Calculated properties

| Crystal | Space group | Functional | Result |
|---|---|---|---|
| Cu₂ScInW₄O₁₆ | C2 | PBEsol | mean bond length at the In site for 6-fold coordination 2.155 Å; mean bond length at the Sc site for 6-fold coordination 2.115 Å |
| Cu₃AlIn₂O₆ | C2/m | PBEsol | mean bond length at the In site for 6-fold coordination 2.178 Å; mean bond length at the Al site for 6-fold coordination 1.935 Å |
| In2Sc5N7 | C2/m | PBEsol | mean bond length at the In site for 6-fold coordination 2.310 Å |
| ScInNb₂S₄Se₄ | Cm | PBE+D3(BJ) | mean bond length at the In site for 6-fold coordination 2.685 Å; mean bond length at the Sc site for 6-fold coordination 2.620 Å |
| ordered CuIn₀.₂₅Ga₀.₂₅Al₀.₅O₂ | P2/m | PBE | mean bond length at the In site for 6-fold coordination 2.152 Å; mean bond length at the Ga site for 6-fold coordination 2.042 Å |
| YScInN3 | P2/m | PBEsol | mean bond length at the In site for 6-fold coordination 2.346 Å |